Calculated properties

Formula; Method; Remark; Migration energy of the Cl–vacancy pair on Rh sites along [1-10] [eV]; Migration energy of the Cl–vacancy pair on Rh sites along [22-1] [eV]; Migration activation energy E_m of interstitial(cy) Cl parallel to [1-10] [eV]
chlorine grain boundary diffusion in fcc rhodium at the Σ9 (114)[1-10] symmetric tilt GB; RPBE; the same calculation in r2SCAN missed its lab check; 1.44; 1.72; 0.81